First-principles data

r2SCAN meta-GGA predicts that Ru self-diffusion along the coincidence interface of Ru(0001) with β-Si3N4(0001) (matched at 25:3 surface cells, rotated by 30°, Si3N4 strained by 2.6% and 2.6%) (remark: this method missed its lab check; an idealized interface) has a Ru self-interstitial Em ∥ [2-1-10] of 2.25 eV and a Ru self-interstitial Em ∥ [01-10] of 2.25 eV.